{"compound": "Ba3(BO3)Br3", "space_group": "P-1", "method": "r2SCAN+rVV10 shifted to the HSE06 gap", "RI at 589 nm (vibration direction 54° from b)": 1.83, "refractive index for 589 nm light polarised at an angle of 14° to the a-axis": 1.83, "refractive index at 31° from [001] at a wavelength of 589 nm": 1.84}
{"compound": "AuCu3-type Ge3U", "space_group": "Pm-3m, cubic", "method": "r2SCAN meta-GGA", "magnetization M [μB/atom]": 0.00}